Simulation summary

We ran PET-OMAD-S (machine-learned potential) on CsLiZnSe2 (I-4m2) and found that its elastic stiffness coefficient c44 is 18.02 GPa, its Poisson's ratio νH in the Hill approximation is 0.220, its polycrystalline longitudinal sound velocity is 3.384 km s⁻¹, its transverse sound velocity vt of the polycrystalline aggregate is 2.029 km s⁻¹ and its elastic Debye temperature θD is 229.1 K.